Computed values

Mg5Pd2Au (Pbam) by r2SCAN meta-GGA => average QTAIM charge of Mg 1.52 e, average QTAIM charge of Pd -2.47 e, average QTAIM charge of Au -2.68 e
Ga3RhY3 (C2/m) by r2SCAN meta-GGA => principal component of the electric field gradient at the rhodium site -7.26 ×10²¹ V/m², asymmetry parameter of the electric field gradient at Rh 0.12